Simulation summary

ZnGeP$_{2}$(100) (I$\bar{4}$2d)/Na$_{3}$Sb(10$\bar{1}$1) (P6$_{3}$/mmc) heterointerface by r2SCAN+rVV10 with HSE06 band edges → valence band lineup (ZnGeP$_{2}$ measured from Na$_{3}$Sb) 0.158 eV, conduction band lineup (ZnGeP$_{2}$ measured from Na$_{3}$Sb) 1.14 eV